Within hybrid DFT (HSE06), ordered Mg0.2Cd0.8S0.6Te0.4 (No. 160) (-3% [0001] uniaxial strain) is found to have a theoretical band gap of 1.19 eV.
Within LAK, chalcopyrite CdSiAs2 (No. 122) is found to have a formation energy of -0.20 eV/atom. As measured, CdSiAs2 (I-42d) has a formation enthalpy of -74.5 kJ/mol.
CoRu2Pd3 (R32) was studied in hybrid DFT (HSE06), where its net magnetic moment equals 1.30 μB/atom.
CdO (No. 225) (biaxial ε∥ = -1%, (001) plane) was studied in PET-OMat-S (machine-learned potential), where its energy relative to the unstrained cell equals 1.522 meV/atom and its mean in-plane stress, positive in tension equals -1.793 GPa.